DFT results

| Crystal | System | Method | Remark | O K-edge absorption intensity at the top of peak 1 of 4 (as a cross section) [Mb] | O K-edge XAS peak cross-section (peak 2 of 4) [Mb] | O K-edge XANES intensity at the top of peak 3 of 4 (as a cross section) [Mb] | Oxygen K-edge X-ray absorption cross section at peak 4 of 4 [Mb] |
|---|---|---|---|---|---|---|---|
| amorphous InGaZnO$_4$ (a-InGaZnO$_4$) | O atom (neighbours Ga at 1.84 Å (which has 4 O), Zn at 1.91 Å (4 O), Zn at 2.24 Å (4 O), In at 2.27 Å (5 O)), melt-quench model no. 2, without defects, 1 eV smearing, energy calibration from the experimental ZnO peak position | r²SCAN with a full core hole | not checked against measurements; a learned potential made the glass | 1.10 | 1.02 | 0.78 | 0.37 |